Simulation summary

Compound & Space group & Case & Theory & Result \\
\hline
rhombohedral GaInSSe$_{2}$ & R3m & - & PET-OMat-S+D3(BJ) (machine-learned potential) & lowest zone-center optical phonon frequency (negative if imaginary) 33.84 1/cm \\
Cu2 Si1 Sr1 Te4 & I222 & - & optB88-vdW & lowest zone-center optical phonon frequency (negative if imaginary) -40.72 1/cm \\
tetragonal AuGaTe$_{2}$ & I-42d & - & DFT (r2SCAN) & lowest zone-center optical phonon frequency (negative if imaginary) 19.68 1/cm \\
trigonal Cr$_{2}$O$_{6}$Pb & P-31m & - & DFT (PBEsol) & lowest zone-center optical phonon frequency (negative if imaginary) -116.7 1/cm \\
tetragonal As$_{3}$KMg$_{4}$ & P4/mmm & - & DFT (r2SCAN) & lowest zone-center optical phonon frequency (negative if imaginary) 38.15 1/cm \\
SnSi2Ge2 & Cm & - & hybrid DFT (HSE06) & lowest zone-center optical phonon frequency (negative if imaginary) 63.41 1/cm \\
SiO2 & P-3m1 & - & optB88-vdW & lowest zone-center optical phonon frequency (negative if imaginary) 526.6 1/cm \\
rhombohedral ordered In$_{0.75}$Al$_{0.25}$Sb$_{0.5}$As$_{0.5}$ & R3m & (0001) plane strained biaxially by +2.4% & DFT (PBEsol) & lowest zone-center optical phonon frequency (negative if imaginary) 28.85 1/cm \\
CaCuNiP2 & I-4m2 & - & DFT (PBEsol) & lowest zone-center optical phonon frequency (negative if imaginary) 115.8 1/cm; ρ$_{ab}$ (phonon-limited, 300 K) 13.24 μΩ·cm; c-axis resistivity due to electron-phonon scattering at 300 K 10.51 μΩ·cm; electron-phonon coupling parameter 0.193; electron mean free path (EMFP) at 300 K 14.94 nm \\
rhombohedral perovskite potassium metaniobate & - & [1-100] axis strained uniaxially by +1.5% & PET-OMAD-S+D3(BJ) (machine-learned potential) & lowest zone-center optical phonon frequency (negative if imaginary) 79.21 1/cm \\
h-BN & P63/mmc & +0.5% uniaxial strain along [11-20] & GFN1-xTB (tight binding) & lowest zone-center optical phonon frequency (negative if imaginary) 10.98 1/cm \\
tetragonal CuFe$_{2}$V & I-4m2 & in the VCuPd$_{2}$ lattice & MACE-MPA-0 (machine-learned potential) & lowest zone-center optical phonon frequency (negative if imaginary) 103.0 1/cm \\
tetragonal Al$_{2}$BiSb & I-42d & - & DFT (PBEsol) & lowest zone-center optical phonon frequency (negative if imaginary) 46.17 1/cm \\
rhombohedral Au$_{3}$InSc$_{4}$ & R-3m & (10-10) plane strained biaxially by +1% & PET-OMat-S (machine-learned potential) & lowest zone-center optical phonon frequency (negative if imaginary) 17.33 1/cm \\
hexagonal NbRuSi & P-6m2 & in the NbRuGe lattice & DFT (r2SCAN) & lowest zone-center optical phonon frequency (negative if imaginary) 123.8 1/cm \\
MgBePb2As4 & I-4 & - & SOGGA11 & lowest zone-center optical phonon frequency (negative if imaginary) 28.48 1/cm \\